Within PBEsol on r2SCAN+rVV10 geometries, (001)-oriented polar orthorhombic Hf0.5Zr0.5O2 (space group Pca2_1) between short-circuited (110)-oriented tungsten electrodes (8 cation layers thick, ordered alloy, bcc W strained to match the film, abrupt single-domain model, polarization referenced to cubic fluorite, 1/6 O added per outermost cation at the top interface) (remark: not checked against measurements; such voltages were far off in lab checks, mostly with the wrong sign) is found to have a built-in potential V_bi (n-type Schottky barrier at the top electrode minus that at the bottom, at D = 0) of -0.01 V.